Computed values

| crystal | space group | system | functional | remark | result |
|---|---|---|---|---|---|
| trisodium hexafluoroaluminate (Na$_3$AlF$_6$) | I4/mmm | at 15 GPa | HSE | - | theoretical band gap 7.97 eV |
| Mg$_2$ScVO$_6$ | R3 | - | GGA-PBEsol | - | elastic constant C33 221.9 GPa; elastic constant C44 65.17 GPa; Poisson's ratio (Hill average) 0.285; longitudinal speed of sound in a polycrystal 8.017 km/s; transverse speed of sound in a polycrystal 4.398 km/s; elastic Debye temperature 669.9 K |
| Fe$_2$Ti$_3$O$_8$ | C2/m | - | r²SCAN | - | mean distance from the Fe site to its 5 nearest neighbours 2.062 Å |
| In6GaAlN8 | P3m1 | - | r²SCAN | - | mean electron mass 0.08 electron masses |
| CoIn4Cu5 | P3m1 | on the lattice of CoAg4Cu5 | GGA-PBEsol | doubtful | spin polarisation near the Fermi level -31.87 % |
| WCrNi$_6$ | Pmm2 | +2% uniaxial strain along [010], other dimensions held | GGA-PBEsol | - | mean distance to the nearest neighbour 2.478 Å; shortest distance from Cr to its first shell of neighbours 2.475 Å; longest distance from Cr to its first shell of neighbours 2.524 Å |
| Ba2CrNbO6 | Fm-3m | - | GGA-PBEsol | not the ground state | energy of formation -2.86 eV per atom |
| Na$_3$Cu$_3$Sb$_2$Se$_2$S$_6$ | P1 | - | r²SCAN | - | energy of formation -0.59 eV per atom |